Simulation summary

compound, symmetry, method, magnetization M [μB/atom]
Bi2CuO4, P4/ncc, r2SCAN+U+rVV10, 0.0
Sr2SeCl2, "P-3m1, No. 164", DFT-r2SCAN, 0.0
La3CuO6, P2/m, r2SCAN+U, 0.0
MnSnF4, P-1, r2SCAN+U, 0.0